Simulation summary

compound & symmetry & case & functional & remark & result \\
\hline
InAl2As2Sb & Imm2 & -3% uniaxial strain along [001] & GGA-PBEsol & - & electron effective mass m* 0.06 mₑ \\
Sn$_{4}$S$_{7}$Te & R3m, #160 & biaxially strained by -1% in the (0001) plane & SevenNet-l3i5 (machine-learned potential) & - & atomic volume 25.4 A^3/atom \\
cubic perovskite BaVO$_{3}$ & - & - & GGA-PBE & - & elastic modulus C$_{44}$ 127.9 GPa; ν (Hill average) 0.220; longitudinal wave velocity of the polycrystalline aggregate 6.781 km/s; isotropic aggregate V$_{S}$ 4.065 km/s; θ$_{D}$^el 574.9 K \\
CdZn$_{5}$S$_{3}$Te$_{3}$ & P3m1, #156 & - & DFT-LDA & - & atomic volume 23.6 A^3/atom \\
GaAl$_{4}$P$_{5}$ & R3m, #160 & - & GGA-PBEsol & - & isotropic aggregate V$_{S}$ 4.166 km/s; θ$_{D}$^el 505.2 K \\
SnGe$_{4}$SeTe$_{4}$ & Cm, #8 & biaxially strained by -1% in the (010) plane & GGA-PBEsol & - & strain energy E$_{s}$ 1.737 meV atom⁻¹; mean in-plane normal stress in the tension-positive convention -1.026 GPa \\
GePbCSn & R3m, #160 & - & rev-vdW-DF2 & - & D(E) averaged from about 0.2 eV below to about 0.2 eV above E$_{F}$ 0.212 states/eV per atom; average electron speed at the Fermi level 4.956 10⁵ m/s \\
NaSbTe$_{2}$ & R$\bar{3}$m, #166 & ε_[0001] = +1.2%, uniaxial & CHGNet 0.3.0 (machine-learned potential) & - & min. optical phonon freq. at Γ (imag. as negative) 36.93 1/cm \\
α-boron & - & +1.5% strain along [1$\bar{1}$00], no Poisson relaxation & GGA-PBEsol & - & strain energy E$_{s}$ 1.769 meV atom⁻¹; applied uniaxial stress (σ > 0 for tension) 6.809 GPa \\
1T-tin diselenide & - & biaxially strained by -1.5% in the (0001) plane, cell otherwise fixed & PBE+D3(BJ) & without LO-TO splitting & ω$_{max}$(Γ) 247 1/cm \\
TiTaSi$_{2}$ & Immm, #71 & - & GGA-PBEsol & - & D(E) averaged from about 0.2 eV below to about 0.2 eV above E$_{F}$ 0.479 states/eV per atom; average electron speed at the Fermi level 5.528 10⁵ m/s \\
BaZrPb$_{2}$Se$_{7}$ & Imma, #74 & - & SevenNet-l3i5 (machine-learned potential) & - & formation energy -0.76 eV atom⁻¹ \\